Computed values

| Formula | Case | Theory | Remark | Result |
|---|---|---|---|---|
| N on O's site in amorphous InGaZnO4 (cooled at 270 K/ps) | at an O site originally bonded to Ga at 1.90 Å, Zn at 1.98 Å, Zn at 2.05 Å, In at 2.19 Å | HSE06 (relaxed in HSE06) | a learned potential made the glass; not checked against measurements, and a related check on crystals missed; one site in one model | (+/0) thermodynamic transition level below the conduction band edge 0.82 eV; (0/-) thermodynamic transition level below the conduction band edge 0.87 eV; (+/-) thermodynamic transition level above the valence band edge 1.83 eV; (+/0) thermodynamic transition level above the valence band edge 1.85 eV; (0/-) thermodynamic transition level above the valence band edge 1.80 eV |
| methylated amorphous SiO2 (a model of SiOCH), with 2.8 Si-CH3 and 1.4 OH per nm² | reaction [C4H9O3P]H* + Ru(EtCp)(dmpd) → [C4H9O3P]Ru(EtCp)* + Hdmpd (Ru(EtCp)(dmpd) = (2,4-dimethylpentadienyl)(ethylcyclopentadienyl)ruthenium) at a full inhibitor layer of butylphosphonic acid (bound by BuPO3H2 + OH* → PC4H10O3* + H2O; 0.7 per nm²), 1.45 nm² cell, gas at 10 Pa | transition-state theory on rev-vdW-DF2//r2SCAN+rVV10 | not checked against measurements; from a constrained structure, not a true saddle; one patch of a glass that a learned potential made; the slab may have a lower form; the top may be a constrained point on the way into the layer; with estimated vibrations | lg(r_net / s⁻¹) per site, competing pathways excluded, T = 150 °C -12.4; lg(r_net / s⁻¹) per site, competing pathways excluded, T = 250 °C -10.3; lg(r_net / s⁻¹) per site, competing pathways excluded, T = 350 °C -8.8 |